Within ωB97X-D3(BJ), gaseous V(CF3)Cl3 (name: trichloro(trifluoromethyl)vanadium) is found to have a widest angle at vanadium between two V–Cl bonds of 118 °.